Computed values

Crystal; Space group; System; Functional; Remark; Result
m-phase HfO2(010) film between TiN(001) contacts; -; "O atom (bonded to 1 Mg at 1.92 Å, 1 Hf at 1.95 Å and 1 Ti at 1.96 Å; bonded to the added Mg; 2.0 Å into the monoclinic HfO2(010) from the electrode's outer plane) at Mg on Hf's site (3.2 Å into the monoclinic HfO2(010) from the electrode's outer plane) in a stack"; LAK ΔSCF on r2SCAN geometries; "atoms' shifts narrowly missed their lab check; one small model of the interface; the stack has a lower, rebuilt form; the shift's zero is unsure by a few tenths of an eV"; O 1s core-level shift relative to the mean binding energy 3 to 5.5 Å from the metal in defect-free monoclinic HfO2(010) -1.09 eV
cristobalite-like germanium diselenide; I-42d, No. 122; tellurium-on-selenium substitution; DD-RSH-CAM; -; "max. stable charge state q 1 e; minimum stable charge state -2 e"
AlInP2; P-4m2, No. 115; beryllium-on-aluminum substitution; DD-RSH-CAM; this charge state isn't settled; "nearest-neighbour Be–P distance, charge state 0 2.22 Å; Be displacement from the ideal lattice site, charge state 0 0.01 Å"
anatase (titania); -; cobalt-on-titanium substitution, charge 0, spin 1/2, about C2v symmetry, nucleus: O with 1 Co at 1.92 Å and 2 Ti at 1.92 Å, 1.92 Å from the atom with the most spin; r2SCAN on HSE06 geometries; a lower, rearranged state exists; Voronoi spin population of the atom -0.006 electrons
a-InGaZnO (In:Ga:Zn = 1:3:2); -; "Ga atom (bonded to 5 O; to 4 O without the defect; 2.67 Å from the defect) at interstitial H (charge -1; as a hydroxyl; nearest metals Ga at 2.4 Å, Ga at 2.7 Å, Ga at 2.7 Å, Zn at 2.7 Å and Zn at 2.7 Å)"; r²SCAN; "such values missed their lab check; a learned potential made the glass; metals trap two of the electrons, and in HSE06 such forms are almost never as stable as charge +1; includes a lasting rearrangement of the glass"; "⁷¹Ga quadrupolar coupling constant C_Q 18.9 MHz; asymmetry parameter of the nuclear quadrupole interaction 0.85"
gaseous TiF3(NH2); -; name: amidotrifluorotitanium; binary-encounter-Bethe (BEB) theory on G0W0 levels//ωB97X-D3(BJ); not checked against measurements; "total electron-impact ionization cross section at 12 eV 0.0739 Å²; total electron-impact ionization cross section at 15 eV 0.348 Å²; total electron-impact ionization cross section at 20 eV 1.98 Å²; total electron-impact ionization cross section at 30 eV 4.82 Å²; total electron-impact ionization cross section at 50 eV 7.71 Å²; total electron-impact ionization cross section at 70 eV 8.90 Å²"
rs-GaN with 4.17 cation% Li and 4.17 cation% Ta; -; no applied stress, one SQS realization with cell contents Ga44Li2Ta2N48; LDA; not checked against measurements; a-axis lattice constant 4.198 Å
bare Co(0001) slab; -; "surface Co atom (bonded to H and 9 Co, and to Si of the adsorbate; 0.1 Å above the adsorbate-free surface's top heavy atom; one of 3 alike) beside the adsorbed product of the step SiH3* → SiH2* + H* (earlier: SiH4 dissociates at its bond to H), areal coverage of 1.19 per square nanometer"; r2SCAN on r2SCAN+rVV10 geometries; the product may have lower forms; "net Bader charge of the cobalt atom in the ground state -0.10 e; Q_Bader of Co (final state, incl. core-hole charge) -0.16 e; ground-state spin moment localized on Co 1.48 μ_B; Co atomic spin moment (core-hole state) 0.21 μ_B"